Calculated properties

We ran LAK on r²SCAN geometries on an O atom (bonded to 1 In, 1 Ga and 2 Zn; 3.16 Å from the defect) at an O vacancy (charge 0; the missing O was bonded to 1 Ga and 3 Zn; nearest metals Ga at 1.6 Å, Zn at 1.8 Å, Zn at 1.8 Å, Zn at 3.1 Å and Ga at 3.4 Å) in a-InGaZnO₄ obtained at a quenching rate of 3 K ps⁻¹ (remark: such values missed their lab check; a learned potential made the glass) and found that its ¹⁷O quadrupole coupling C_Q (eQV_zz/h) is 2.64 MHz.